Calculated properties

Formula & Symmetry & Theory & Computed minimum direct band gap [eV] \\
\hline
GaAl2N2As & P21 & PBE & 2.007 \\